When Li₆LaSb₃ [R-3m, #166] is calculated with r2SCAN+D4, the ΔEf is -0.91 eV/atom.
In experiments on CuWO4 (P-1), the formation enthalpy is -1105 kJ/mol (298 K). When triclinic copper(II) tungstate [P-1, #2] is calculated with GGA-PBEsol, the ΔEf is -1.63 eV/atom.